{"formula": "AgInTeS", "sg": "Cc", "case": "at 300 K", "xc": "r2SCAN+rVV10", "frequency below which heat is carried (50%) [cm-1]": 20, "frequency below which heat is carried (90%) [cm-1]": 69}
{"formula": "SnVO4", "sg": "Cmmm", "case": "absolute temperature 600 K", "xc": "r2SCAN+U", "frequency below which heat is carried (50%) [cm-1]": 118, "frequency below which heat is carried (90%) [cm-1]": 315}
{"formula": "yttrium oxyfluoride (YOF)", "sg": "Pnma", "case": "absolute temperature 600 K", "xc": "r²SCAN", "frequency below which heat is carried (50%) [cm-1]": 90, "frequency below which heat is carried (90%) [cm-1]": 263}
{"formula": "Cu2AlCrO4", "sg": "P-3m1", "case": "absolute temperature 600 K", "xc": "r2SCAN+U", "frequency below which heat is carried (50%) [cm-1]": 127, "frequency below which heat is carried (90%) [cm-1]": 325}
{"formula": "BaGa2SiS6", "sg": "P1", "case": "absolute temperature 300 K", "xc": "r²SCAN", "frequency below which heat is carried (50%) [cm-1]": 34, "frequency below which heat is carried (90%) [cm-1]": 149}
{"formula": "KNpN2", "sg": "C2/m", "case": "absolute temperature 600 K", "xc": "r²SCAN", "frequency below which heat is carried (50%) [cm-1]": 77, "frequency below which heat is carried (90%) [cm-1]": 298}
{"formula": "Ti7TaC8", "sg": "Fm-3m", "case": "absolute temperature 600 K", "xc": "r²SCAN", "frequency below which heat is carried (50%) [cm-1]": 118, "frequency below which heat is carried (90%) [cm-1]": 548}
{"formula": "BaMoO3(SeO3)", "sg": "P2_1/c", "case": "absolute temperature 300 K", "xc": "r²SCAN", "frequency below which heat is carried (50%) [cm-1]": 43, "frequency below which heat is carried (90%) [cm-1]": 319}